According to TPSS, Fe4Ni2AlGa (P-4m2) (2 + 2 superlattice) has an average volume per atom of 11.5 Å3/atom.
At the r2SCAN-L level, tetragonal Ni₂ZrSi₂ (I4/mmm, no. 139) shows an average DOS within approximately ±0.4 eV of the Fermi level of 0.599 states/eV per atom.
According to DFT (r2SCAN), monoclinic CuFe₃Sb₄Te₄ (Pm, no. 6) (remark: not the ground state) has an average volume per atom of 29.5 Å3/atom.
According to DFT (r2SCAN), monoclinic NbTaLa₂O₈ (Cm, no. 8) (superlattice with 1/1 periodicity) has an electron band mass of 1.13 m_0.
At the MACE-MPA-0+D3(BJ) (machine-learned potential) level, BaSr2TeSeS (P1) (2 + 2 superlattice) shows an E_f of -2.02 eV per atom.
At the SOGGA11 level, tetragonal CoCeGeH (P4/nmm, no. 129) shows an E_f of -0.53 eV per atom.
According to DFT (PBEsol), tetragonal GaScY₂C (P4/mmm, no. 123) has a cell length a of 4.805 angstrom, a unit-cell edge length c of 4.457 angstrom, a density of 4.914 g/cc, an avg. NN distance r_NN of 2.508 angstrom and an average bond length from Y to its 2 closest atoms of 2.402 angstrom.
According to DFT (PBEsol), orthorhombic Pt₃Zn₃Ta₂ (Pmc2₁, no. 26) (superlattice with 2/2 periodicity) has an average volume per atom of 15.2 Å3/atom.